| Formula | System | Functional | Remark | Reaction energy (each species adsorbed separately) [eV] |
|---|---|---|---|---|
| splitting of surface-bound CH3C(O)2CHC(CH3)O into surface-bound acac and one O adatom on the (100) face of rhodium | acac: acetylacetonate | rev-vdW-DF2 | not checked against measurements | -0.57 |
| elementary step CH3C(CH)O* + * → CH3CCH* + O* on Ir(100) | - | optB88-vdW//rev-vdW-DF2 | not checked against measurements | -0.35 |
| reaction between surface-bound Si3H8 and one bromine adatom that leaves SiH3SiH2SiH2 and HBr adsorbed on the Si-terminated (10-11) face of hexagonal MoSi2 | - | RPBE//rev-vdW-DF2 | not checked against measurements; the surface itself rearranges; a bond is so stretched that an adsorbate may be little more than its pieces | 0.57 |
| surface reaction AlH(N(CH3)3)(ads) → AlH(ads) + N(CH3)3(ads) on NiAl(100) with Al termination | - | RPBE//rev-vdW-DF2 | this method puts whole depositions too far uphill | 0.02 |
| the reaction SiH2I2* → SiHI2* + H* on Si-terminated CoSi2(111) precovered with 2.7 Me-amd per nm² | 1.49 nm² cell, Me-amd: N,N'-dimethylacetamidinate | optB88-vdW//rev-vdW-DF2 | not checked against measurements; the layer rearranges into a lower form than its reference; the layer rearranges into a higher form than its reference, and a lower one may exist; the layer has a lower arrangement that the search missed | -0.79 |